crystal; space group; method; result
PbSiF₆; P4₂/mcm, no. 132; r²SCAN+rVV10; "mass density 5.68 g cm⁻³; energy relative to competing phases 39 meV atom⁻¹; crystal binding energy relative to isolated atoms 4.78 eV atom⁻¹"
Ra₇BaPd₂Te₂; P3̄m1, no. 164; r²SCAN+rVV10; "mass density 5.76 g cm⁻³; energy relative to competing phases 61 meV atom⁻¹; crystal binding energy relative to isolated atoms 3.13 eV atom⁻¹; N(EF) 0.48 per eV per atom"
In4Ge4Si4AsP3; P21; r²SCAN+rVV10; "mass density 4.57 g cm⁻³; energy relative to competing phases 27 meV atom⁻¹; crystal binding energy relative to isolated atoms 3.89 eV atom⁻¹"
BaPbHf2(BO3)4; R32; r2SCAN meta-GGA; "mass density 6.13 g cm⁻³; energy relative to competing phases 3 meV atom⁻¹; crystal binding energy relative to isolated atoms 6.79 eV atom⁻¹"